Simulation summary

tetragonal Cd2InVAs4 (#82), Mo_V defect, 1 in 4; HSE06 hybrid DFT; substitution energy: 1.20 eV
tetragonal Ti5Se4 (#87), Gd_Ti defect (12-fold site), 1 in 15; SevenNet-l3i5 (machine-learned potential); substitution energy: 1.07 eV
monoclinic Ge6C (#12), Sb_Ge defect (site 5 of 6), 1 in 24; r²SCAN+SOC (remark: doubtful: it includes the strain energy of another functional's geometry); substitution energy: 0.89 eV
stibnite Sb2S3 (Pnma), As substituting for S (2-fold site), 1 in 24; r²SCAN+D3(BJ); substitution energy: 1.60 eV
CaF2-type NiSi2, Ti_Si defect, 1 in 16; DFT (PBEsol); substitution energy: -0.35 eV
monoclinic W2Mo7Pt3 (#6), Hf_Mo defect (site 3 of 4), 1 in 14; PET-MAD-S 1.6 (machine-learned potential); substitution energy: -1.26 eV
hexagonal ordered In0.25Ga0.75Te (#186), Sn_Ga defect (site 1 of 3), 1 in 18; r²SCAN+D3(BJ)+SOC (remark: doubtful: it includes the strain energy of another functional's geometry); substitution energy: 1.16 eV
pyrite-type PdN2, Ti_Pd defect, 1 in 16; DFT (PBEsol) (remark: doubtful: the cell isn't fully relaxed); substitution energy: -2.37 eV